Simulation summary

Formula; System; Theory; Remark; Electron affinity [eV]
PtSe2; 2D slab; r²SCAN; -; 4.39
InSbSeTe2; 2D slab, on the lattice of BiSbSeTe2; PBEsol; doubtful; 4.43
Cr2F3Cl3; 2D slab, +2.4% uniaxial strain in its plane, at right angles to a shortest lattice vector; r²SCAN; doubtful; 5.35
PbSe; sheet; HSE06@PBE; -; 3.01
CdF2; 2D slab, +3.2% uniaxial strain along a shortest lattice vector; HSEsol; -; 4.54
ordered In0.5Ga0.5S; 2D slab, +1.5% uniaxial strain in its plane, at right angles to a shortest lattice vector; PBEsol; doubtful; 4.33
InGaSSe; 2D slab; PBEsol; doubtful; 4.43
ZrPtS3Se; 2D slab; HSE03; doubtful; 5.08
HSnPO3; 2D slab; PBEsol; -; 2.03
Sn2ZnO3; 2D slab; PBE; -; 2.87
ZrSnS4; 2D slab; PW91; -; 6.35
Zr2PtSe6; 2D slab; HSE06; -; 4.41
GeSe2; 2D slab; r²SCAN; -; 5.71
GeS; 2D slab, on the lattice of GeSe; LAK; -; 3.22
Sn3Se5Te; 2D slab; PBEsol; doubtful; 5.19
ordered In0.75Ga0.25S; 2D slab; PBE; doubtful; 4.67
Sb2SeTe2; 2D slab, +2% biaxial strain in its plane; revPBE; doubtful; 4.44
MgSn3O4; 2D slab; PBEsol+U; doubtful; 2.77
SnGeO4; sheet, +1.6% uniaxial strain along a shortest lattice vector, other dimensions held; HSE06; -; 5.16
VOBrI; 2D slab; PBEsol; -; 5.07
AlBAs2; 2D slab; PBEsol; -; 3.72
InSe; sheet; PBE; -; 4.55
ordered Hf0.8Zr0.2S2; 2D slab; LDA; -; 5.46
ordered Sn0.25Ge0.75Se; 2D slab, +0.8% biaxial strain in its plane; PBE+SOC; doubtful; 3.36
Bi3InSeSTe4; sheet; PBEsol; doubtful; 4.51
In3GaSe3S; 2D slab; PBEsol; doubtful; 4.45
Bi2Al2As3I3; 2D slab; optB88-vdW; doubtful; 4.39
Si3C5; sheet, -0.8% biaxial strain in its plane; HSE06@PBE; doubtful; 3.86
ordered W0.5Mo0.5S2; 2D slab; HSE06@PBE; -; 3.56
PbZrBr6; sheet; rSCAN; -; 4.30
ordered Bi2Se0.5Te2.5; 2D slab, +2% uniaxial strain along a shortest lattice vector; PBEsol+D3; doubtful; 4.87
ordered Sb2Se1.5Te1.5; 2D slab, -3% biaxial strain in its plane; PBEsol; -; 4.56